First-principles data

Compound	Space group	System	Method	Remark	Result
zinc blende gallium monophosphide	F4̄3m	Ga_P center, net spin 1 μB at charge -1 and 0 μB at charge -2	r²SCAN	such values missed their lab check	lattice relaxation energy in charge state -1, starting from the relaxed structure of charge state -2 0.21 eV; HR factor, q = -1, starting at the q = -2 geometry 10; 1D effective phonon energy ħΩ, charge -1, -1/-2 CCD 19 meV; lattice relaxation energy in charge state -2, starting from the relaxed structure of charge state -1 0.25 eV; HR factor, q = -2, starting at the q = -1 geometry 11; 1D effective phonon energy ħΩ, charge -2, -1/-2 CCD 22 meV
Sb2Te3	-	recoiling Te atom, tetradymite structure, bonded to 3 Sb, 140-atom cell at 0 K, at r2SCAN+rVV10's lattice, kicked along [0.68 -1 0.32 0.05], 28° from pointing at a bonded neighbour, on a line that passes 1.2 Å from the Te atom 4.1 Å ahead, one trajectory after a recoil of 18.8 eV	HSE06 on r2SCAN geometries	not checked against measurements	total formation energy of the relaxed residual defects 3.02 eV
CF₂(ads) → CF(ads) + F(ads) on the Rh(100) surface	-	-	harmonic transition-state theory on rev-vdW-DF2	this method missed its lab check on barriers	base-10 logarithm of the forward reaction rate constant in s⁻¹ at 200 °C 9.6; base-10 logarithm of the forward reaction rate constant in s⁻¹ at 300 °C 10.1; base-10 logarithm of the forward reaction rate constant in s⁻¹ at 400 °C 10.5; log10 kb (s⁻¹ per site, unit coverages) at 300 °C 2.0
IrSi (iridium monosilicide)	Pnma	Al_Ir center	optB86b-vdW on r2SCAN geometries	not checked against measurements	defect formation energy of dissolved Al, chemical potentials fixed by bulk Al and bulk Ir 0.27 eV
reaction CoH(PF3)4(g) + 2 SiH3CH3(g) → CoSi2(s) + 4 PF3(g) + 5/2 H2(g) + 2 CH4(g)	-	-	RPBE//rev-vdW-DF2	this method missed its lab check, putting depositions too far uphill	ZPE-uncorrected reaction energy (electronic energies only) -0.47 eV; free energy of reaction, ΔGr, at 200 °C and a partial pressure of 1 bar for each gas -4.22 eV; free energy of reaction, ΔGr, at 300 °C and a partial pressure of 1 bar for each gas -4.94 eV; free energy of reaction, ΔGr, at 400 °C and a partial pressure of 1 bar for each gas -5.65 eV
monoclinic zirconium(IV) oxide	P2₁/c	As_O center, on the O site with 3 Zr neighbours at a mean 2.09 Å, net spin 0 μB at charge +5 and 1 μB at charge +4, in a metastable form at charge +4	HISS	it has rearranged away from the named sites; one charge is never the lowest (negative U); the host also self-traps holes; such values missed their lab check	emission linewidth at 0 K for hole capture by the +4 charge state 0.55 eV
O vacancy with added H and OH near the interface of SiO2 on Si(001) (model 3)	-	1.8 Å into the amorphous SiO2 from interface 1	HSE06	one site in one model; a lower structure may be missing; its depth differs with its charge; not checked against measurements	binding energy (positive if bound) relative to a free H atom and a free OH radical (charge 0 before and after) 6.71 eV; binding energy (positive if bound) relative to a free H atom and a free OH radical (Fermi level at the VBM of Si) 6.71 eV; binding energy (positive if bound) relative to a free H atom and a free OH radical (Fermi level at mid-gap of Si) 6.71 eV; binding energy (positive if bound) relative to a free H atom and a free OH radical (Fermi level at the CBM of Si) 6.71 eV
T-phase (P42/nmc) Hf₀.₅Zr₀.₅O₂ (101) film with 6 layers of metal ions and vacuum on both sides	-	indexed on a 3.6 × 3.6 × 5.2 Å cell, Hf and Zr in alternate planes, bare, doped with 1 N for O and 1 F for O per 45 Å² cell, dopants in the outermost cation layer	r2SCAN+rVV10	not checked against measurements; the doped film is only metastable	mean cation coordination number of N 4; mean distance from N to its bonded neighbours 2.100 Å; mean QTAIM charge of N -1.65 e; mean cation coordination number of F 2; mean distance from F to its bonded neighbours 2.290 Å; mean QTAIM charge of F -0.82 e
(011̄2) GaF₃ at the fivefold site	-	ligand transfer F* + BCl3 → Cl* + BFCl2, which hands Cl to a top Ga atom (originally bonded to 5 F; already with 1 Cl in place of as many F), 2.01 nm² cell	rev-vdW-DF2//r2SCAN+rVV10	not checked against measurements; other bonds change too	reaction energy from the separated reactants to the adsorbed products, before desorption -0.89 eV
amorphous Ga-Zn-O with Ga:Zn = 5:1	-	Ga atom (bonded to 4 O; 3.69 Å from the defect) at an O vacancy (charge +2; the missing O was bonded to 3 Ga; nearest metals Ga at 1.8 Å, Ga at 2.0 Å, Ga at 2.4 Å, Ga at 3.2 Å and Ga at 3.2 Å)	r²SCAN	such values missed their lab check; a learned potential made the glass	gallium-71 quadrupolar coupling C_Q 18.4 MHz; asymmetry ηQ of the quadrupole coupling tensor 0.50
Au (gold)	Fm3̄m	F bound to a monovacancy, F next to 12 Au	RPBE on rescaled r2SCAN geometries	not checked against measurements; it has a very soft mode at the vacancy, so its vibrations are rough	vacancy trap binding energy for the fluorine interstitial (attraction positive, r2SCAN ZPVE included) 1.22 eV
clean InN(0001)-2×2 with In adatoms	-	reaction PH3(g) → PH2* + H* (dissociative adsorption; PH2 goes to the In rest atom and H to the In adatom) at an adatom and the nearest rest atom (bare In and bare In), 1.30 nm² cell	r2SCAN+rVV10	its electronic state is in doubt	ZPE contribution to the saddle-point energy relative to the separated reactants -0.07 eV; zero-point energy correction to the reaction energy from the separated reactants to the product -0.01 eV